a mean-field microkinetic model on r2SCAN+rVV10//rev-vdW-DF2 (worse than guessing on published processes) run on thermal ALD of TiSi2 on Si/Ti-terminated C54-TiSi2(131) (axes a < b < c) from Ti(N(CH3)2)2Cl2, then SiH3N(CH3)2, doses: 10 Pa for 2 s then 100 Pa for 10 s, with 5 s purges (remark: this model missed its lab check; growth from the precursor alone may be false; the model has no sink for the precursor's carbon, so any that stays limits growth; saturation is unsure, as dense layers rebuild the surface; no growth of TiSi2, with solid C favoured; that may be false, as this functional puts deposition too far uphill; not yet steady) finished: net Si growth per cycle at 400 °C = 0.00 atoms/nm², net Ti growth per cycle at 400 °C = 0.00 atoms/nm²